Calculated properties

A V_Ga center in beta-gallium(III) oxide (space group C2/m) (charge +2, spin 3/2, on the Ga site with 4 O at a mean 1.84 Å, about C1 symmetry, nucleus: Ga with 4 O at 1.83 to 1.87 Å, 6.17 Å from the atom with the most spin, mean of 2 alike) was studied in DD-PBE0 on HSE06 geometries (remark: a lower, rearranged state exists; the state is in doubt; the ground state is unsure), where its ⁶⁹Ga quadrupolar coupling constant CQ equals -22.5 MHz and its Voronoi spin population of the atom equals -0.005 electrons. the gas-phase reaction B(NHMe)3 → BH(NHMe)2 + HN=CH2 was studied in PBE0-D3(BJ) (remark: not checked against measurements), where its enthalpy of activation at 298 K (one step) equals 316.8 kJ mol⁻¹ and its one-step activation entropy at 298 K and 1 bar equals -15 J/(mol K). Within binary-encounter-Bethe (BEB) theory on Hartree-Fock orbitals with an ωB97M-V threshold, gaseous CoCl2(NCMe) (name: (acetonitrile)dichlorocobalt) (remark: not checked against measurements; Hartree-Fock's electronic state may differ from DFT's) is found to have a total electron impact ionisation cross-section at 70 eV of 14.7 Å², a total electron impact ionisation cross-section at 100 eV of 14.5 Å², a total electron impact ionisation cross-section at 200 eV of 11.9 Å², a total electron impact ionisation cross-section at 500 eV of 7.23 Å² and a total electron impact ionisation cross-section at 1000 eV of 4.47 Å². Within harmonic transition-state theory on r2SCAN+rVV10//rev-vdW-DF2, SiI3N(C(CH3)(NCH(CH3)2))(CH(CH3)2)* decomposition to SiI3* and iPr-amd* on CoSi(100) with Co/Si termination (iPr-amd: N,N'-diisopropylacetamidinate) (remark: the same calculation in rev-vdW-DF2 missed its lab check on barriers; an adsorbate has partly split; a lower, chelated state may have been missed; only an estimate, as no saddle converged; the slab's lower magnetic state isn't used) is found to have a log10 of the forward rate constant in s⁻¹ at 200 °C of -8.3, a log10 of the forward rate constant in s⁻¹ at 300 °C of -4.5 and a log10 of the forward rate constant in s⁻¹ at 400 °C of -1.9. The V_O-V_Si associate in low quartz (silicon dioxide) (charge +1, spin 1/2, about C1 symmetry, nucleus: Si with 4 O at 1.60 to 1.64 Å, 4.33 Å from the atom with the most spin) was studied in hybrid DFT (HSE06) (remark: this charge is never the stable one), where its Voronoi spin population of the atom equals 0.000 electrons. Within LAK on r2SCAN+rVV10 geometries, Re-doped 2H-MoSe2 (P63/mmc) with 2% of Mo sites substituted (3.2×10²⁰ cm⁻³) (bulk layered crystal, periodic array of neutral dopants, at the undoped r2SCAN+rVV10 lattice, no spin-orbit coupling) (remark: not checked against measurements) is found to have a projection of the CBM state onto Re of 6.9 % and a conduction-band-edge spin splitting ΔEc (minority − majority) of 0.021 eV. A Ga atom (bonded to 4 O; 3.65 Å from the defect) at an O vacancy holding one H (charge +1; as H on metal; the missing O was bonded to 3 In and 1 Ga; nearest metals In at 2.0 Å, Ga at 2.0 Å, In at 2.7 Å, In at 3.3 Å and Ga at 3.6 Å) in amorphous In-Ga-Zn oxide (In:Ga:Zn = 2:1:1) was studied in DFT (r2SCAN) (remark: such values missed their lab check; a learned potential made the glass), where its nuclear quadrupole coupling constant C_Q of ⁷¹Ga equals 18.3 MHz and its EFG asymmetry parameter η equals 0.88. Within r2SCAN+rVV10, polar orthorhombic (Pca21) ZrO2 with C on 3.12% of the cation sites (stress-free, one quasi-random Zr31CO64 cell) is found to have a volume/cation of 33.94 Å^3 and a d_polar, anion average, referenced to fluorite sites of 0.274 Å. Within r2SCAN on r2SCAN+rVV10 geometries, one Xe atom in amorphous SiC:H with a hydrogen content of 42 at.% (simulation cell Si40C44H60) (remark: not checked against measurements; the glass is a bond-switching model) is found to have an E_sol (most stable site, vs. free gas, < 0 if bound, median of 5 cells) of 1.00 eV. Within r2SCAN+rVV10//rev-vdW-DF2, CH3NH* → CH3N* + H* on the Mo/N-terminated β-Mo2N(001) surface (remark: the same calculation in rev-vdW-DF2 missed its lab check) is found to have an intrinsic activation energy of the surface step, from the adsorbed reactant of 1.28 eV. a single H adatom on monolayer WSe2 was studied in transition-state theory on rev-vdW-DF2 with r2SCAN+rVV10's prefactor (remark: the same calculation in r2SCAN+rVV10 missed its lab check on barriers), where its k_hop per path along the easiest direction (T = 25 °C) equals 6.5e-09 s⁻¹, its k_hop per path along the easiest direction (T = 100 °C) equals 0.00013 s⁻¹, its k_hop per path along the easiest direction (T = 250 °C) equals 11 s⁻¹ and its k_hop per path along the easiest direction (T = 400 °C) equals 6300 s⁻¹. Within r2SCAN+rVV10, wz-AlN:Mg,W with 25% Mg and 8.33% W as percentages of all cation sites (stress-free, one quasi-random Al32Mg12W4N48 cell) is found to have an ε11^S (static, ⊥ c) of 9.41 and a static dielectric constant parallel to c at constant strain, ε∥^S of 11.45.